Calculations on the protolysis reaction ReF6(g) + (CH3)2NNH2(g) → Re(CH3N(CH3)NH)F5(g) + HF(g) with ωB97X-D3(BJ) yield a d(Re-F) for the reacting bond of reactant 1 of 1.82 Å, a Re–F Mayer bond order in the first reactant (reacting bond) of 1.07, a first reactant's Hirshfeld charge on rhenium of 0.92 e, a R_H–N (reacting bond in reactant 2) of 1.01 Å and a Mayer's bond order for the reacting hydrogen-nitrogen bond in the second-listed reactant of 0.99.
Calculations on an intermediate in the gas-phase ligand metathesis ReF6 + BCl3 → ReClF5 + BCl2F (doublet, with both the old and the new bonds) with ωB97X-D3(BJ) yield a Re-F internuclear distance for the bond broken in going from reactants to products of 2.17 Å, a Mayer bond order of the reaction's scissile Re–F bond of 0.36, a B-Cl internuclear distance for the bond broken in going from reactants to products of 1.98 Å, a Mayer bond order of the reaction's scissile B–Cl bond of 0.75, a Re-Cl bond distance (bond that forms during the reaction) of 2.46 Å and a rhenium-chlorine bond order from Mayer analysis for the bond that the reaction forms of 0.69.